crystal & symmetry & theory & magnetic moment [μB/atom] \\
\hline
rhombohedral manganese chromium oxide Mn15CrO24 & R-3, #148 & r2SCAN+U & 1.57 \\